- zirconium chloride ZrCl3 in P63/mcm, No. 193, (11-20)-plane biaxial strain: +1%: PBE+D3(BJ) a 6.372 Å, unit cell dimension c 6.067 Å, D_calc 3.098 g/cc, mean nearest-neighbour distance 2.547 Å, shortest Cl–neighbor distance in the first coordination shell 2.547 Å, largest Cl–ligand distance in the first coordination shell 2.548 Å; vs experiment: unstrained ZrCl3 (hexagonal): density 3 g/cm³; unstrained ZrCl3 (β-TiCl3 type, P63/mcm): a = 6.38 Å (X-ray diffraction)
- villiaumite (NaF): DFT-PBE a 4.695 Å, D_calc 2.695 g/cc, mean nearest-neighbour distance 2.348 Å, shortest Na–neighbor distance in the first coordination shell 2.348 Å, largest Na–ligand distance in the first coordination shell 2.348 Å; vs experiment: a = 4.624 Å (rock salt), density 2.8 g/cm³ (villiaumite)